According to rev-vdW-DF2, Zn(In) in In₂Ga₂PAs₃ [Cmm2] (substitution level 1/8) has a theoretical energy of the lowest unoccupied state relative to the highest occupied state of 0.000 eV.
At the DFT (PBEsol) level, v(N)⁰ (next to 3 Ti and 3 V) in Hf₂Ti₂VN₅ [R-3m] (40 atoms per supercell) shows an electronic DOS in a window of about ±0.4 eV centered on the Fermi energy of 0.435 states/eV per atom.
At the hybrid DFT (HSE06) level, the (10-10) surface of La3IrPd2Sn3 [P-62m] (6.5 Å film) shows an electronic DOS in a window of about ±0.2 eV centered on the Fermi energy of 0.358 states/eV per atom.
At the r²SCAN+D3(BJ) level, ScHI₂ [Cmcm] shows a theoretical bandgap of 2.3 eV.
At the DFT-LDA level, the Ta₄Ru₅Zn(110) surface [P4/mmm] (6.7-Å-thick slab) shows an E_vac − E_F of 4.7 eV.
According to hybrid DFT (HSE06), BaLaZnNbO6 [P1] has a lattice parameter a of 5.701 Å, a cell length b of 5.702 Å and a c-axis lattice parameter of 5.703 Å.
At the HSEsol level, the (010) surface of Sc6Zn5Sn [Cmmm] (21.3 Å film) shows a theoretical bandgap of 0.0 eV.
According to DFT (r2SCAN), the Ta₂Mo₂CN(11-20) surface [P-3m1] (9.3-Å-thick slab) has a surface energy of 2.8 J/m^2.
At the DFT (PBEsol) level, a (100) film of V2WSi2 (about 10 Å thick (on the ordered crystal's own axes), with Nb for the outermost V) shows an average nearest-neighbour interatomic distance of 2.459 Å, a geometric thickness (center to center of the outermost atoms) of 8.453 Å and a substituent–host nearest-neighbor distance in the film of 2.509 Å.
At the r²SCAN+SOC level, the Ag₆Al(11-20) surface [R-3] (3.8-Å-thick slab) (remark: doubtful) shows an electronic DOS in a window of about ±0.2 eV centered on the Fermi energy of 0.288 states/eV per atom.
According to hybrid DFT (HSE06), V(Br)⁰ (site 3 of 4) in molybdenum tribromide [Pmmn] (Br-rich limit, 32-atom supercell) (remark: doubtful: it includes the strain energy of another functional's geometry) has a defect formation enthalpy ΔH_f of 3.0 eV.
At the MACE-MPA-0 (machine-learned potential) level, Sc₅Rh₆Ga [Immm] (remark: without LO-TO splitting) shows a highest Γ-point phonon frequency of 267 1/cm.
At the DFT-LDA level, KAu₂AsSe₄ [I222] shows a theoretical bandgap of 0.5 eV.
According to WC, BaGaGe [P-6m2] has an electronic DOS in a window of about ±0.4 eV centered on the Fermi energy of 0.509 states/eV per atom.
At the r²SCAN+D3(BJ) level, LuOBiS₂ [P4/nmm] shows a lattice parameter a of 3.854 Å, a c-axis lattice parameter of 13.98 Å, a calculated density of 7.424 g cm⁻³, an average nearest-neighbour interatomic distance of 2.446 Å and an average distance from Lu to its 4 nearest neighbors of 2.212 Å.
At the DFT (PBEsol) level, Ti₂WCo [Cmmm] shows an average volume per atom of 14 Å3/atom.
At the LAK level, Li₄HfTi₃Rh₄Pb₄ [P-43m] shows a CBM effective mass of 4.49 m0.
At the OFR2 level, YbCdGe [P31m] shows an electronic DOS in a window of about ±0.4 eV centered on the Fermi energy of 0.129 states/eV per atom.
According to DFT (r2SCAN), Nb₂Cu₃Al [P6₃/mmc] has an electronic DOS in a window of about ±0.4 eV centered on the Fermi energy of 0.780 states/eV per atom, a near-E_F spin polarization of -41.59 % and a largest single-site spin moment (m_max) of 0.630 μB.
At the r²SCAN+D4 level, the BaTlAs(11-20) surface [P3m1] (6.9-Å-thick slab) shows a surface energy of 0.5 J/m^2.
According to DFT (PBEsol), Pd substituting for Pt (14-fold site) in Fe3Co3Pt2Ni2 [Pm] (1 in 6) has an electronic DOS in a window of about ±0.4 eV centered on the Fermi energy of 0.946 states/eV per atom, a near-E_F spin polarization of -48.15 %, a total magnetization of the cell of 46.13 μB and a largest single-site spin moment (m_max) of 2.811 μB.
At the DFT (r2SCAN) level, the (101) surface of Ca2LaZn3 [P4/mmm] (10.3 Å film) shows an average nearest-neighbour interatomic distance of 3.024 Å, a separation of the film's two opposite outermost atomic planes of 9.093 Å and a minimum distance between any two atoms of 2.700 Å.
At the DFT (PBEsol) level, Ni(Co) (6-fold site) in LaCo₄B [P6/mmm] (12.5% Ni-doped) shows a lattice parameter a of 5.052 Å, a c-axis lattice parameter of 6.746 Å, an avg. dopant–NN distance (6 neighbors) of 2.438 Å and a relative change in mean atomic volume of -0.064 %.
According to HSE06+D3(BJ), Sc(Zr) in Zr₂Sn₂PtS₁₀ [P-3m1] (substitution level 1/6) (remark: doubtful: it includes the strain energy of another functional's geometry) has an energy of substitution of 0.6 eV.
According to DFT (r2SCAN), the YFeF₆(001) surface [Fm-3m] (4.1-Å-thick slab) has a magnetization M of 0.6 μB/atom.
At the hybrid DFT (HSE06) level, SrPbHf₂O₆ [Imm2] shows a theoretical max. energy gap near E_F of 4.692 eV and a theoretical energy of the lowest unoccupied state relative to the highest occupied state of 4.692 eV.
According to r²SCAN-L, a neutral Ar interstitial in Nb6Mn3O11 [P-3m1] (40-atom cell) (remark: not the ground state) has a total magnetization of the cell of 30 μB and a largest single-site spin moment (m_max) of 4.499 μB.
According to HISS, the Nb₃IrPt₂(110) surface [P4/mmm] (6.0-Å-thick slab) has an electronic DOS in a window of about ±0.2 eV centered on the Fermi energy of 0.859 states/eV per atom.
In experiments on undoped Pb3O4 (P42/mbc), the band gap is 2.1 eV (diffuse reflectance spectroscopy). According to r²SCAN+rVV10, Lu substituting for Pb (site 2 of 2) in Pb3O4 [Pbam] (1 in 12) has a theoretical max. energy gap near E_F of 0.998 eV and a theoretical energy of the lowest unoccupied state relative to the highest occupied state of 0.000 eV.
According to DFT (PBEsol), Zr(Al) (4-fold site) in dicalcium aluminate [Ima2] (substitution level 1/8) has a theoretical max. energy gap near E_F of 2.378 eV and a theoretical energy of the lowest unoccupied state relative to the highest occupied state of 0.296 eV.
At the DFT (PBEsol) level, the Mg₂Pd₃Sb(11-20) surface [P-3m1] (4.5-Å-thick slab) (remark: doubtful) shows an electronic DOS in a window of about ±0.2 eV centered on the Fermi energy of 0.357 states/eV per atom.
At the PET-OMat-S+D3(BJ) (machine-learned potential) level, Zn(Al) (site 1 of 2) in Al₄AsSb₃ [I-42m] (substitution level 1/16) shows an energy of substitution of 0.5 eV.